{"compound": "single Au atom adsorbed on monolayer 1T-SnS2", "method": "r2SCAN+rVV10", "remark": "may depend on the cell and k-mesh", "shortest distance to an S atom at the transition state of the lowest-barrier hop [Å]": 2.34, "z_TS − z_top(clean) for the lowest-barrier hop [Å]": 1.24, "Bader charge at the saddle point of the lowest-barrier hop [e]": 0.20, "magnitude of the adatom's Hirshfeld magnetic moment (spin only) at the easiest hop's transition state [μ_B]": 0.00}
{"compound": "adsorbed Ru monomer on S-modified Pt(111) (¼ ML S)", "method": "r2SCAN+rVV10", "remark": "the program warned about an electronic state; the added element's arrangement is assumed", "adatom–S bond length (shortest) at the most stable site [Å]": 2.24, "vertical distance above the outermost atom of the clean surface, at the minimum-energy site [Å]": 0.34, "Bader charge at the most stable site [e]": 0.58, "adatom spin moment magnitude (Hirshfeld) at the preferred adsorption site [μ_B]": 0.00}
{"compound": "lone Ag adatom on biaxially stretched single-layer MoS2 (3% tensile strain)", "method": "r2SCAN+rVV10", "adatom–S bond length (shortest) at the most stable site [Å]": 2.60, "vertical distance above the outermost atom of the clean surface, at the minimum-energy site [Å]": 1.77, "Bader charge at the most stable site [e]": 0.44, "adatom spin moment magnitude (Hirshfeld) at the preferred adsorption site [μ_B]": 0.19}
{"compound": "single Sn atom adsorbed on monolayer 1T-HfS2", "method": "r2SCAN+rVV10", "remark": "may depend on the cell and k-mesh", "shortest distance to an S atom at the transition state of the lowest-barrier hop [Å]": 2.58, "z_TS − z_top(clean) for the lowest-barrier hop [Å]": 1.76, "Bader charge at the saddle point of the lowest-barrier hop [e]": 0.97, "magnitude of the adatom's Hirshfeld magnetic moment (spin only) at the easiest hop's transition state [μ_B]": 0.33}
{"compound": "single C atom adsorbed on monolayer 1T-ZrS2", "method": "r2SCAN+rVV10", "remark": "the adatom is metastable, as it's lower once it enters or rearranges the surface", "adatom–S bond length (shortest) at the most stable site [Å]": 1.81, "vertical distance above the outermost atom of the clean surface, at the minimum-energy site [Å]": -1.12, "Bader charge at the most stable site [e]": -0.99, "adatom spin moment magnitude (Hirshfeld) at the preferred adsorption site [μ_B]": 0.00}